Simulation summary

Calculations on ScInN2 [Pm] (+3% uniaxial strain along [100]) with DFT-PBEsol yield an a of 5.769 Å, a lattice parameter b of 3.219 Å, a cell length c of 7.809 Å, a density of 6.451 g/cm³, an average nearest-neighbor distance ⟨dNN⟩ of 2.256 Å and a shortest bond length from N to its first coordination sphere of 2.222 Å.

With PBE+D3(BJ), we obtain for MgZnGe2O6 [R3] an average volume per atom of 10 Å^3/atom.

Calculations on B2NP [R3m] with DFT-PBE (remark: doubtful: the gap is so narrow that the bands may be inverted) yield a directionally averaged hole effective mass (harmonic mean) of 0.299 m₀.

With DFT-PBEsol, we obtain for HfTa3Si4 [Pmmm] (at 10 GPa) an average volume per atom of 15 Å^3/atom.

With DFT-r2SCAN, we obtain for intermetallic MnCoSn4 [I422] (remark: not the ground state) a net spin moment of 0.7 μB per atom.

With DFT-PBEsol, we obtain for NbVO5 [Cm] (-3.6% biaxial strain in the (001) plane) an effective mass of electrons of 1.68 m₀.

Calculations on barium copper ruthenium arsenide (BaCuRuAs2) [I-4m2] (ε_[001] = +2%, uniaxial) with DFT-r2SCAN yield an average volume per atom of 21 Å^3/atom.

With optB86b-vdW, we obtain for Mg2ZnO3 [P-6m2] a ΔEf of -2.5 eV per atom.

Calculations on Ga2AlN3 [Cm] (+1.5% uniaxial strain along [100]) with DFT-PBE yield an average volume per atom of 12 Å^3/atom.

With DFT-PBE, we obtain for TiSn3O8 [Immm] (-3% uniaxial strain along [100]) (remark: without LO-TO splitting) a highest phonon wavenumber at q = 0 (without LO–TO splitting) of 725 cm-1.

Calculations on InGaSeTe [R3m] with HSE06@PBE yield a calculated E_gap of 0.2 eV.

Calculations on ScNbO4 [P-4m2] with DFT-PBE yield a directionally averaged hole effective mass (harmonic mean) of 1.417 m₀.